Computed values

Within r2SCAN+rVV10, one Co atom on free-standing pristine monolayer 1T-TiS2 (remark: not checked against measurements) is found to have a through-sheet diffusion barrier from the deepest site of 2.06 eV.
Within HSE06+rVV10 on r2SCAN+rVV10 geometries, one Zr atom on a free-standing 1H-MoSe<sub>2</sub> sheet missing one complete MoSe_6 trigonal prism (remark: not checked against measurements; the empty opening is metastable; leaving the opening costs more) is found to have a through-sheet diffusion barrier from the deepest site of 0.85 eV.
one Sc atom on free-standing monolayer 1T-PtSe2 with two Se vacancies, one in each face and as close as they can be was studied in RPBE on r2SCAN+rVV10 geometries (remark: not checked against measurements; may not be converged; leaving the opening costs more; a lower state that displaces an atom of the sheet isn't counted), where its through-sheet diffusion barrier from the deepest site equals 0.55 eV.
Within rev-vdW-DF2 on r2SCAN+rVV10 geometries, 1T-SnS<sub>2</sub> monolayer, free-standing, with adjacent upper-face and lower-face S vacancies at minimum separation and one Pb atom (remark: not checked against measurements) is found to have a through-sheet diffusion barrier from the deepest site of 1.65 eV.
1T-PtS<sub>2</sub> monolayer, free-standing, with adjacent upper-face and lower-face S vacancies at minimum separation and one Re atom was studied in HSE06+rVV10 on r2SCAN+rVV10 geometries (remark: not checked against measurements; may not be converged; the empty opening is metastable; a lower state that displaces an atom of the sheet isn't counted), where its through-sheet diffusion barrier from the deepest site equals 1.26 eV.
one Re atom on free-standing monolayer 1T-TiS2 with one S vacancy in the upper face was studied in HSE06+rVV10 on r2SCAN+rVV10 geometries (remark: not checked against measurements), where its through-sheet diffusion barrier from the deepest site equals 1.63 eV.
single Sc atom on freestanding monolayer 1H-MoTe<sub>2</sub> with an O_Te substitutional defect in the upper face was studied in rev-vdW-DF2 on r2SCAN+rVV10 geometries (remark: not checked against measurements; the highest hop lies on one face, not in the crossing; at its deepest site the atom has taken the place of one Mo, which it pushed off), where its through-sheet diffusion barrier from the deepest site equals 3.10 eV.
Within RPBE on r2SCAN+rVV10 geometries, single Ta atom on free-standing monolayer 1H-MoSe<sub>2</sub> with a V_MoSe3 vacancy complex (one Mo and three neighbouring Se, cut from the upper face) (remark: not checked against measurements; leaving the opening costs more) is found to have a through-sheet diffusion barrier from the deepest site of 1.40 eV.
one hafnium atom on an unsupported 1H-WSe<sub>2</sub> monolayer with two neighbouring columns of selenium removed was studied in rev-vdW-DF2 on r2SCAN+rVV10 geometries (remark: not checked against measurements; leaving the opening costs more; at its deepest site the atom has taken the place of one W, which it pushed off), where its through-sheet diffusion barrier from the deepest site equals 1.39 eV.
Within r2SCAN+rVV10, 1T-TiS<sub>2</sub> monolayer, free-standing, with adjacent upper-face and lower-face S vacancies at minimum separation and one Nb atom (remark: not checked against measurements; the empty opening is metastable; assumes that the spin changes freely) is found to have a through-sheet diffusion barrier from the deepest site of 1.13 eV.
Within RPBE-D3(0) on r2SCAN+rVV10 geometries, a lone Br atom on free-standing monolayer h-BN with a four-atom defect hole consisting of one N site and its three neighbouring sites (remark: r2SCAN+rVV10 missed the one such barrier measured; bonds of the sheet break open; the top is no saddle, but the path's highest minimum; only between two bound sites, not for getting free; leaving the opening costs more; partly strain, at r2SCAN+rVV10's lattice constant) is found to have a permeation barrier from the most stable adsorption site of 0.86 eV.
Within r2SCAN+rVV10, one Au atom on free-standing graphene with a four-atom hole (one C and its three neighbours) whose 6 rim atoms each carry one H (remark: not checked against measurements; the highest hop lies on one face, not in the crossing) is found to have a through-sheet diffusion barrier from the deepest site of 1.28 eV.
isolated Re atom on free-standing monolayer 1H-MoS<sub>2</sub> with one Nb-for-Mo substitution was studied in r2SCAN+rVV10 (remark: not checked against measurements; assumes that the spin changes freely; a lower state that displaces an atom of the sheet isn't counted), where its through-sheet diffusion barrier from the deepest site equals 2.96 eV.